Calculated properties

the barium palladium oxide Ba3PdO4 [I4/mmm, tetragonal] was studied in HSE06, where its computed least direct gap equals 3.69 eV and its computed band gap with spin-orbit coupling equals 3.67 eV.

The (20-21) face of manganese nitride Mn3N [P6_322, hexagonal] was studied in r2SCAN, where its surface energy equals 1.63 J/m².